Simulation summary

At the LDA level, orthorhombic Hf4Zr2Ni3Pt3Ge6 (Pmm2, #25) (remark: doubtful: it includes the strain energy of another functional's geometry) shows an enthalpy of mixing ΔH_mix from the P-4m2 end members Zr2NiPtGe2 and Hf2NiPtGe2 of -1.867 meV atom⁻¹.